[DFT-HSE06] Ni5GeS2 (I4/mmm, No. 139) (remark: doubtful: it includes the strain energy of another functional's geometry): formation energy = -0.3 eV per atom
[DFT-r2SCAN] Sn2CdO2Br2, N_O center in a sheet, 16.7% N doping (remark: doubtful): electron affinity = 5.5 eV
[DFT-r2SCAN] ZnTe (zinc telluride) (F-43m, No. 216), Ti_Zn center, site fraction 1/16: net spin moment of the cell = 2 μB, largest spin moment on one atom = 1.630 μB
[DFT-r2SCAN] RhCo (P4/mmm), (110) surface, 9.2 Å film: surface energy = 2.3 J/m²
[DFT-HSE06] RuCu7V (Imm2, No. 44): calculated band gap = 0.0 eV
[DFT-PBEsol] Zn4Au3Rh2 (P-3m1, No. 164), Rh_Au^× center (next to 6 Rh and 8 Zn), periodic cell with 36 atoms: density of states within about 0.4 eV of the Fermi level = 0.277 states/eV per atom
[EAM (force field)] PtAu5Cu6 (Immm): bulk modulus = 128 GPa
[DFT (LDA)] SnO2 (tin dioxide) (C2/m, No. 12) (remark: doubtful: it includes the strain energy of another functional's geometry): formation energy = -1.8 eV per atom; vs expt.: SnO2 (tetragonal, P42/mnm): formation enthalpy -1.9956 eV/atom (298 K)
[DFT-PBEsol] Ge2SeTe (R3m), (11-20) surface, 6.1 Å film: calculated band gap = 0.5 eV
[B3LYP] SnPbLa2O6 (R3, No. 146), P_O center (3-fold site), site fraction 1/24: calculated widest gap near the Fermi level = 2.100 eV, calculated gap between filled and empty levels = 1.731 eV, net spin moment of the cell = 1 μB, largest spin moment on one atom = 0.250 μB
[DFT-PBEsol] AlIn2PAs2 (I-4m2, No. 119) (remark: doubtful): static dielectric constant = 15
[DFT-PBEsol] Au3BaGe (I4mm, No. 107): volume = 23 Å³ per atom
[DFT-PBEsol] RhCsSe2(11-20) surface (R3m, No. 160), 5.8 Å slab: surface energy = 0.5 J/m²
[vdW-DF-C09] Sn3TaSe8 (P-3m1, No. 164), Se_Sn^× center (site 1 of 2), 36-atom supercell, referenced to the pure elements (remark: doubtful: it includes the strain energy of another functional's geometry): formation energy = 1.5 eV
[DFT-HSE06] Mg6Ir2Ag (P-3m1) (remark: doubtful: it includes the strain energy of another functional's geometry): formation energy = -0.3 eV per atom
[HSE12s] TlSbF6 (thallium hexafluoroantimonate) (C2/m, No. 12), (100) face, 11.4 Å slab (remark: doubtful: it includes the strain energy of another functional's geometry): surface energy = 0.0 J/m²
[DFT-PBEsol] Mn3Nb2Ti (P4/mmm, No. 123) (remark: doubtful): largest spin moment on one atom = 0.001 μB
[SevenNet-l3i5 (machine-learned potential)] Ni9Ti2Y (R-3m, No. 166): shear modulus (Hill average) = 67.50 GPa, Young's modulus (Hill average) = 179.9 GPa, elastic constant C11 = 283.0 GPa, elastic constant C12 = 142.8 GPa, elastic constant C13 = 119.3 GPa, elastic constant C33 = 286.5 GPa
[r2SCAN+D3(BJ)] ZnV2N (R-3m, No. 166), neutral vanadium on the Zn site, 28-atom supercell, referenced to the pure elements: formation energy = -0.2 eV
[r2SCAN+SOC] Ga7PAs4Sb2 (C2), neutral Sb vacancy (site 1 of 2), 28-atom cell, from the pure elements (remark: doubtful: it includes the strain energy of another functional's geometry): formation energy = 2.8 eV
[OFR2] SnSc3O (Pm-3m, No. 221), H_O center, site fraction 1/8 (remark: doubtful: it includes the strain energy of another functional's geometry): substitution energy = 4.6 eV
[DFT-HSE06] Sn2PtLa2(010) surface (C2/m, No. 12), 7.0 Å slab: work function = 3.5 eV
[DFT-r2SCAN] NiV2S4 (C2/m), (010) surface, 6.3 Å film: density of states within about 0.2 eV of the Fermi level = 0.800 states/eV per atom
[LAK] AlCr (P4/nmm, No. 129), H_i^× center, in the aluminum-rich limit, using a cell of 32 atoms (remark: doubtful: it includes the strain energy of another functional's geometry): formation energy = 0.3 eV